DFT results

compound	case	theory	remark	anharmonicity-corrected wavenumber (Morse model) [cm⁻¹]
(0001) surface of β-Si3N4 bearing 6.0 NH2 and 6.0 NH per square nanometer	band of the antisymmetric N-H stretch of hydrogen-bonded NH2 bonded to Si (the higher in wavenumber of 2 such; one mode per cell) at the reacting site after the step N-MoF5* + N2H4 → N-MoF4(NHNH2)* + HF (earlier: MoF6 binds at N-H and loses F as HF; one surface proton had also moved), slab model with a cell area of 1.5 nm²	r²SCAN+rVV10	such values missed their lab check in r2SCAN+rVV10; the product may have lower forms; rough for a hydrogen-bonded group	3493
α-cristobalite SiO2(101) with a single-silanol density of 4.9 nm⁻²	band of the O-H stretch of weakly hydrogen-bonded OH bonded to Si (one mode per cell) at the reacting site before the step O-H* + Ru(EtCp)(dmpd) → O-Ru(EtCp)* + Hdmpd (dmpd = 2,4-dimethylpentadienyl), slab model with a cell area of 1.6 nm²	r²SCAN+rVV10	such values missed their lab check in r2SCAN+rVV10; rough for a hydrogen-bonded group	3500
hydroxyl-terminated beta-Ga2O3(010) with 5.8 terminal and 5.8 bridged OH per nm²	band of the O-H stretch of hydrogen-bonded OH bonded to two Ga (the 4th highest in wavenumber of 4 such; 2 modes per cell), slab model with a cell area of 1.4 nm²	r²SCAN+rVV10	such values missed their lab check in r2SCAN+rVV10; noisy force constants; rough for a hydrogen-bonded group	2597
AlN(10-10), with one NH2 on each top Al and one H on each top N	band of the antisymmetric N-H stretch of weakly hydrogen-bonded NH2 bonded to Al and Hf (one mode per cell) at the reacting site after the step N-H* + Hf(NEtMe)4 → N-Hf(NEtMe)3* + HNEtMe, 0.9 nm² cell	r²SCAN+rVV10	noisy force constants; the product may have lower forms; rough for a hydrogen-bonded group	3269
hydroxylated monoclinic HfO2(-111) with terminal OH, bridging OH and H2O densities of 2.3, 2.3 and 2.3 nm⁻² respectively	band of the free O-H stretch of hydrogen-bonded OH2 bonded to Hf (3 modes per cell), slab model with a cell area of 1.3 nm²	r²SCAN+rVV10	such values missed their lab check in r2SCAN+rVV10; rough for a hydrogen-bonded group	3522
surface-hydroxylated α-Al2O3(0001) with bridge-bonded OH at an areal density of 15.3 nm⁻²	band of the O-H stretch of weakly hydrogen-bonded OH bonded to two Al (mixed with the O-H stretch of hydrogen-bonded OH bonded to two Al; one mode per cell) at the reacting site before the step O-H* + O-MoF5* → (O)2MoF4* + HF (earlier: MoF6 binds at O-H and loses F as HF), slab model with a cell area of 1.4 nm²	r²SCAN+rVV10	such values missed their lab check in r2SCAN+rVV10; rough for a hydrogen-bonded group	3606